Nb3Si on amorphous ZrO2 | DFT-r2SCAN (remark: a learned potential made the glass) | work function of the parted electrode: 3.772 eV | unrelaxed work of separation: 2.812 J/m²
Ti3Ge(100) on a LuMg(100) substrate | r2SCAN+rVV10 | work of separation: 3.13 J/m² | shortest distance across: 2.81 Å | contact potential: 0.19 eV